Simulation summary

## zinc-blende CdTe (space group F-43m), As on Te's site next to As on Te's site
DFT-HSE06 results
remark: a lower state of As_Te–As_Te(-1) may be missing
total spin moment for q = -1: 1 Bohr magnetons

## SrGa2O4 (space group P21/c, no. 14), N-on-O substitution, site 4e at 0.45 0.14 0.47
r2SCAN with HSE06 band edges results
acceptor ionization energy (0/1−): 2.98 eV
E_CBM - E(0/1−): 1.54 eV